Computed values

Task: estimate the r2SCAN+SOC result for Ta-site Nb (Nb_Ta) in rhombohedral Ti₃TaC₂N₂ in R3̄m (site fraction 1/4).
Answer: electronic density of states near the Fermi level (within about 0.4 eV) 0.363 states/eV per atom

Q: What does HSE06+D3(BJ) give for Nb-site In (In_Nb) in hexagonal tantalum niobium molybdenum selenide Ta₂NbMoSe₈ in P6̄m2 (site fraction 1/4) (remark: doubtful: the cells may differ in a second way, such as a distortion that only some of them made, so their differences needn't come from the stated change)?
A: The electronic density of states near the Fermi level (within about 0.4 eV) is 0.304 states/eV per atom.

Q: What does r²SCAN give for Al-site Cd (Cd_Al) in hexagonal Y-Ru-Al-Sn compound YRu₃AlSn in P6̄m2 (site fraction 1/6)?
A: The electronic density of states near the Fermi level (within about 0.4 eV) is 1.091 states/eV per atom.

Q: What does rev-vdW-DF2 give for orthorhombic pentatantalum trisilicide in Fmmm?
A: The electronic density of states near the Fermi level (within about 0.4 eV) is 0.371 states/eV per atom.

Task: estimate the GGA-PBEsol result for a neutral Sn vacancy (V_Sn) (site 3 of 4) in monoclinic ordered Sn₀.₄Si₀.₁Ge₀.₅ in Cm (cell size N_atoms = 30).
Answer: electronic density of states near the Fermi level (within about 0.4 eV) 0.243 states/eV per atom

Q: What does r²SCAN give for a neutral W vacancy (V_W) in triclinic manganese tungstate in P1̄ (cell size N_atoms = 36)?
A: The electronic density of states near the Fermi level (within about 0.4 eV) is 0.085 states/eV per atom, the electron spin polarization in an energy window around EF is 79.42 %, the net μ_spin per cell is 2 Bohr magnetons and the maximum site-projected spin moment is 4.406 Bohr magnetons.

Q: What does HISS give for Ru4GeSi3 in P4/mmm?
A: The electronic density of states near the Fermi level (within about 0.4 eV) is 0.102 states/eV per atom.

Q: What does GGA-PBEsol give for a neutral Y-on-Ir antisite defect (Y_Ir) in monoclinic Y-Ir-Ga compound Y₃Ir₂Ga₉ in C2/m (cell size N_atoms = 28)?
A: The electronic density of states near the Fermi level (within about 0.4 eV) is 0.342 states/eV per atom.

Task: estimate the TASK result for Zr2Nb3Fe in R-3m.
Answer: electronic density of states near the Fermi level (within about 0.4 eV) 0.793 states/eV per atom

Q: What does GGA-PBEsol give for a neutral Hf vacancy (V_Hf) in cubic Hf-Cr compound HfCr₂ in Fd3̄m (cell size N_atoms = 24)?
A: The electronic density of states near the Fermi level (within about 0.4 eV) is 1.068 states/eV per atom.

Q: What does r²SCAN give for a neutral Sn interstitial (Snᵢ) in tetragonal lanthanum tin phosphide La₈Sn₅P in I4̄ (cell size N_atoms = 28)?
A: The electronic density of states near the Fermi level (within about 0.4 eV) is 0.713 states/eV per atom.

Task: estimate the r2SCAN+rVV10 result for Al-site Pd (Pd_Al) in rhombohedral titanium aluminum carbide Ti₃AlC in R3̄m (site fraction 1/7).
Answer: electronic density of states near the Fermi level (within about 0.4 eV) 0.620 states/eV per atom

Task: estimate the r2SCAN+SOC result for Zr substituting for Ca in CaYAu2Ga4 in Amm2 (1 in 4).
Answer: electronic density of states near the Fermi level (within about 0.4 eV) 0.294 states/eV per atom

Q: What does r2SCAN+SOC give for N-site C (C_N) (next to 3 Nb and 3 Ta) in hexagonal hafnium tantalum niobium nitride HfTaNb₄N₆ in P6̄m2 (site fraction 1/24)?
A: The electronic density of states near the Fermi level (within about 0.4 eV) is 0.260 states/eV per atom.

Q: What does r2SCAN+SOC give for a neutral Y vacancy (V_Y) in tetragonal Y-Zn-Al compound Y₂ZnAl in P4/mmm (cell size N_atoms = 32)?
A: The electronic density of states near the Fermi level (within about 0.4 eV) is 0.630 states/eV per atom.

Task: estimate the r2SCAN+rVV10 result for Hf-site Bi (Bi_Hf) (site 1 of 2) in trigonal hafnium tantalum selenide Hf₄TaSe₁₀ in P3̄m1 (25% Bi doping).
Answer: electronic density of states near the Fermi level (within about 0.4 eV) 0.281 states/eV per atom

Task: estimate the BEEF-vdW result for a neutral Co-on-Mn antisite defect (Co_Mn) in cubic Mn-Ru-Co-Ga compound MnRuCoGa in F4̄3m (cell size N_atoms = 32).
Answer: electronic density of states near the Fermi level (within about 0.4 eV) 0.885 states/eV per atom, electron spin polarization in an energy window around EF 46.56 %, net μ_spin per cell 25.29 Bohr magnetons and maximum site-projected spin moment 2.752 Bohr magnetons

Task: estimate the r²SCAN result for Tl substituting for Ga in ScZn2Ga2 in I4/mmm (1 in 10).
Answer: electronic density of states near the Fermi level (within about 0.4 eV) 0.248 states/eV per atom

Task: estimate the HSE12s result for orthorhombic Sr-Pd compound SrPd₁₂ in Immm.
Answer: electronic density of states near the Fermi level (within about 0.4 eV) 0.869 states/eV per atom

Q: What does HSEsol give for a neutral Sn-on-Bi antisite defect (Sn_Bi) in trigonal Sr-Pd-Sn-Bi compound Sr₃PdSn₃Bi₂ in P31m (cell size N_atoms = 27)?
A: The electronic density of states near the Fermi level (within about 0.4 eV) is 0.387 states/eV per atom.

Task: estimate the r2SCAN+D3(BJ)-ATM result for Li substituting for Ti (12-fold site) in Ti5Se4 in I4/m (10% Li).
Answer: electronic density of states near the Fermi level (within about 0.4 eV) 0.663 states/eV per atom

Q: What does GGA-PBEsol give for a neutral N interstitial (Nᵢ) in tetragonal cesium superoxide (cell size N_atoms = 24)?
A: The electronic density of states near the Fermi level (within about 0.4 eV) is 1.181 states/eV per atom.

Task: estimate the GGA-PBEsol result for cubic Pt-Cu compound Pt₇Cu in Fm3̄m.
Answer: electronic density of states near the Fermi level (within about 0.4 eV) 1.156 states/eV per atom

Q: What does r²SCAN give for Ga-site Pb (Pb_Ga) in tetragonal copper gallium silicide Cu₇GaSi₂ in I4/mmm (site fraction 1/5)?
A: The electronic density of states near the Fermi level (within about 0.4 eV) is 0.291 states/eV per atom.

Q: What does SG4 give for a neutral Ti vacancy (site 1 of 5) in Ti12PtIn3 in P4/mmm (32-atom cell)?
A: The electronic density of states near the Fermi level (within about 0.4 eV) is 1.378 states/eV per atom.

Q: What does r²SCAN give for orthorhombic Ca-Pt-Zn-Sn compound Ca₂Pt₄ZnSn₃ in C222?
A: The electronic density of states near the Fermi level (within about 0.4 eV) is 0.466 states/eV per atom.

Q: What does r²SCAN give for HfZr3Mo2Si4 in Amm2?
A: The electronic density of states near the Fermi level (within about 0.4 eV) is 0.358 states/eV per atom, the Voigt–Reuss–Hill shear modulus is 111.6 GPa, the Young's modulus (Voigt–Reuss–Hill average) is 275.9 GPa, the ΔH_mix relative to Hf₂MoSi₂ (P4/mbm) and Zr₂MoSi₂ (P4/mbm) is 0.440 meV/atom, the νH is 0.236 and the isotropic aggregate VP is 6.610 km s⁻¹.

Task: estimate the GGA-PBEsol result for tetragonal Y-Ag-Cu-Ga compound Y₂AgCu₄Ga₃ in P4̄m2.
Answer: electronic density of states near the Fermi level (within about 0.4 eV) 0.543 states/eV per atom

Task: estimate the optPBE-vdW result for Ge-site W (W_Ge) in tetragonal hafnium germanide Hf₃Ge₂ in P4/mbm (site fraction 1/12).
Answer: electronic density of states near the Fermi level (within about 0.4 eV) 0.660 states/eV per atom

Task: estimate the GGA-PBEsol result for monoclinic Hf-Ti-Mo-Ir compound Hf₇TiMo₂Ir₆ in C2.
Answer: electronic density of states near the Fermi level (within about 0.4 eV) 0.462 states/eV per atom and ΔH_mix relative to Ti₄MoIr₃ (I4/mmm) and Hf₄MoIr₃ (I4/mmm) 11.48 meV/atom

Task: estimate the GGA-PBEsol result for tetragonal scandium iron phosphide ScFe₄P₂ in P4₂/mnm.
Answer: electronic density of states near the Fermi level (within about 0.4 eV) 0.973 states/eV per atom, electron spin polarization in an energy window around EF -6.43 % and maximum site-projected spin moment 0.651 Bohr magnetons

Q: What does GGA-PBEsol give for a neutral Cr-on-Au antisite defect (Cr_Au) (site 2 of 3) in tetragonal Cr-Au compound CrAu₃ in I4/mmm (cell size N_atoms = 32)?
A: The electronic density of states near the Fermi level (within about 0.4 eV) is 0.387 states/eV per atom, the electron spin polarization in an energy window around EF is 3.35 %, the net μ_spin per cell is 4.329 Bohr magnetons and the maximum site-projected spin moment is 3.698 Bohr magnetons.